## trigonal NiBiTe (P3m1, trigonal)
revTPSS results
density of states within about 0.4 eV of the Fermi energy: 0.448 states/eV per atom

## rhombohedral RbBiSe2 (R-3m, rhombohedral)
DFT-PBEsol results
static refractive index n(0) averaged over directions: 3.046

## orthorhombic NaAuO2 (Cmcm, orthorhombic)
PET-OMat-S (machine-learned potential) results
remark: doubtful: it relaxed to a cell whose proportions differ from the given one's by over 8%
average volume per atom: 16.0 Å³/atom

## Sc5Ga3N8 (P4mm)
DFT-PBEsol results
direction-averaged hole mass mh (harmonic mean): 0.363 m0
isotropic shear modulus μ (Hill approximation): 144.2 GPa
Hill-averaged Young's modulus: 352.4 GPa
C11: 365.9 GPa
C12: 110.2 GPa

## tetragonal InAl4Sb3As2 (I-4m2, tetragonal)
DFT-PBEsol results
direction-averaged hole mass mh (harmonic mean): 0.157 m0
isotropic shear modulus μ (Hill approximation): 30.10 GPa
Hill-averaged Young's modulus: 76.82 GPa
C11: 103.7 GPa
C12: 24.98 GPa

## cubic MnPd2Pb (Fm-3m, cubic), (001) in-plane biaxial strain of -1.2%
DFT (LDA) results
density of states within about 0.2 eV of the Fermi energy: 0.571 states/eV per atom
average vF: 5.351 10⁵ m/s
spin polarization near EF: -7.81 %
largest local magnetic moment (spin contribution): 3.931 Bohr magnetons

## trigonal Ta3NbN2 (P3m1, trigonal)
DFT-HSE06 results
calculated energy band gap: 0.00 eV

## tetragonal ZrTa3Si4Te4 (I4mm, tetragonal)
SCAN+rVV10 results
density of states within about 0.4 eV of the Fermi energy: 0.358 states/eV per atom
E_mix (ref. TaSiTe and ZrSiTe, both P4/nmm): 10.91 meV atom⁻¹

## orthorhombic Ti2Cr (Cmcm, orthorhombic), pressure: 2 GPa
PET-OMAD-S (machine-learned potential) results
lowest Γ-point phonon frequency excluding acoustic modes (imaginary reported as negative): 127.2 cm^-1

## tetragonal AgIr2CuAl4 (P4mm, tetragonal)
DFT-HSE06 results
remark: doubtful: it includes the strain energy of another functional's geometry
formation energy per atom: -0.62 eV atom⁻¹

## tetragonal CuCd2InS4 (I-42m, tetragonal)
HISS results
lowest Γ-point phonon frequency excluding acoustic modes (imaginary reported as negative): 66.43 cm^-1

## orthorhombic HfTa2C3 (Immm, orthorhombic)
DFT-PBEsol results
bulk modulus B0: 313 GPa

## trigonal PdNiAgIn2 (P3m1, trigonal), pressure: 8 GPa
DFT-r2SCAN results
room-temperature resistivity: 9.3 μΩ cm

## Ca2ZnSnN (P4/mmm)
DFT-r2SCAN results
density of states within about 0.2 eV of the Fermi energy: 0.316 states/eV per atom
polarization-averaged intraband plasma energy: 3.419 eV
ħω_p,ab: 2.058 eV
ωp ∥ c: 5.157 eV
⟨ρλ⟩ (orientational average): 25.34 10⁻¹⁶ Ω m²
in-plane ρ0 × λ (⊥ c): 43.95 10⁻¹⁶ Ω m²

## cubic FeTaF6 (Fm-3m, cubic), uniaxial strain ∥ [001]: -2%
DFT-r2SCAN results
average volume per atom: 16.2 Å³/atom

## ε-Ag3Sn, uniaxial strain ∥ [010]: -0.75%
r²SCAN+SOC results
remark: doubtful
density of states within about 0.2 eV of the Fermi energy: 0.253 states/eV per atom